Compound	Space group	System	Theory	Remark	EA [eV]
GaInSe$_{2}$	#160	freestanding sheet, thickness 1 layer	DFT-PBEsol	doubtful	4.53